DFT results

Within HSE, a neutral In-on-Ir antisite in SrIr2In9 (space group P6/mmm) (36-atom cell) is found to have an electronic DOS in a window of about ±0.4 eV centered on the Fermi energy of 0.284 states/eV per atom.

Within r²SCAN, Co2PtNi (space group P4/mmm) is found to have an electronic DOS in a window of about ±0.4 eV centered on the Fermi energy of 0.796 states/eV per atom, a spin polarization near the Fermi level of -65.70 % and a highest spin moment of any atom of 2.096 μB.